| compound | symmetry | system | experiment | functional | remark | result |
|---|---|---|---|---|---|---|
| W4STe7 | Pm, monoclinic | neutral S-on-Te antisite (site 5 of 7), 24-atom supercell | - | HSE06 | - | calculated widest band gap in the vicinity of the Fermi level 1.031 eV; calculated E_LUMO − E_HOMO 1.031 eV |
| Y2Si2O7 | P21/m | Lu substituting for Y, 1 in 8 | - | GAM | - | calculated widest band gap in the vicinity of the Fermi level 5.393 eV; calculated E_LUMO − E_HOMO 5.393 eV |
| NiTa2O6 | P42/mnm | - | - | GAM | - | calculated widest band gap in the vicinity of the Fermi level 0.724 eV; calculated E_LUMO − E_HOMO 0.724 eV |
| RbC3O3 | C2/m | neutral He interstitial, 28-atom cell | - | HSE06 | - | calculated widest band gap in the vicinity of the Fermi level 2.789 eV; calculated E_LUMO − E_HOMO 1.498 eV |
| PtNi3O6 | R3, rhombohedral | Co incorporated on the Ni sublattice (site 3 of 3), 1-in-12 replacement | - | AK13 | - | calculated widest band gap in the vicinity of the Fermi level 0.484 eV; calculated E_LUMO − E_HOMO 0.484 eV |
| 2H-MoS2 | P63/mmc | Br substituting for S, 1 in 16 | - | rVV10 | - | calculated widest band gap in the vicinity of the Fermi level 0.483 eV; calculated E_LUMO − E_HOMO 0.000 eV |
| Ga3Al4P7 | R3, rhombohedral | - | - | PBEsol+D3(BJ) | - | calculated widest band gap in the vicinity of the Fermi level 1.485 eV; calculated E_LUMO − E_HOMO 1.485 eV |
| inverse trirutile Cr2WO6 | P42/mnm, tetragonal | - | ordered moment 2.14 μB (for Cr, 4.2 K) | HSE06 | not the ground state | calculated widest band gap in the vicinity of the Fermi level 2.293 eV; calculated E_LUMO − E_HOMO 2.293 eV; maximum local spin moment 2.594 μB |